With r²SCAN, we obtain for the (11-20) facet of BaPd2Ge (P6_3/mmc) (4.4 Å thick) (remark: doubtful) an electronic DOS in a window of about ±0.2 eV centered on the Fermi energy of 0.263 states/eV per atom. Calculations on the (311) facet of CaTl3 (Pm-3m) (8.6 Å thick) with PBEsol (remark: doubtful) yield an electronic DOS in a window of about ±0.2 eV centered on the Fermi energy of 0.536 states/eV per atom. With PBEsol, we obtain for the (100) surface of IrPdGe (P4/nmm) (9.6 Å film) an electronic DOS in a window of about ±0.2 eV centered on the Fermi energy of 0.624 states/eV per atom. Calculations on the (11-20) facet of ordered Zr0.5Ti0.5B2 (P6/mmm) (7.7 Å thick) with GAM yield an electronic DOS in a window of about ±0.2 eV centered on the Fermi energy of 0.453 states/eV per atom.